Calculated properties

| Compound | Case | Theory | Remark | Isotropic component of the tin-119 hyperfine tensor [MHz] | Axial component b of the tin-119 hyperfine tensor (A∥ = A$_{iso}$ + 2b) [MHz] |
|---|---|---|---|---|---|
| rutile tin dioxide | point defect $\mathrm{Ni_{Sn}}$, charge +1, spin 1/2, about C2v symmetry, nucleus: Sn with 6 O at 2.05 to 2.11 Å, 4.13 Å from the atom with the most spin, mean of 4 alike | HSE06 | the isotropic part lacks core polarization | 10.5 | -0.36 |